Y7ScO12 (C2/c) / r2SCAN + SOC / valence spin splitting: 0.00 meV / valence spin splitting coefficient α: 0.00 eV Å / conduction spin splitting: 0.00 meV / conduction spin splitting coefficient α: 0.00 eV Å
Rb2Hf6O13 (C2/m) / r2SCAN + SOC / valence spin splitting: 0.00 meV / valence spin splitting coefficient α: 0.00 eV Å / conduction spin splitting: 0.00 meV / conduction spin splitting coefficient α: 0.00 eV Å
Na3Ag5Br8 (R-3m) / r2SCAN + SOC / valence spin splitting: 0.00 meV / valence spin splitting coefficient α: 0.00 eV Å / conduction spin splitting: 0.00 meV / conduction spin splitting coefficient α: 0.00 eV Å
Be1 Cs1 I4 Rb1 (P21/m, monoclinic) / r2SCAN + SOC / valence spin splitting: 0.00 meV / valence spin splitting coefficient α: 0.00 eV Å / conduction spin splitting: 0.00 meV / conduction spin splitting coefficient α: 0.00 eV Å